Simulation summary

[r²SCAN] SnVO2 (space group R-3m): computed band gap = 0.00 eV
[HSE] monoclinic YAlSe3 (yttrium aluminum selenide) (space group Pm): computed band gap = 2.40 eV
[r²SCAN] monoclinic ErMoB3 (erbium molybdenum boride) (space group P21/m) (remark: 4f levels left out): computed band gap = 0.00 eV
[HSE] Bi3SbS6 (space group P21/m): computed band gap = 1.53 eV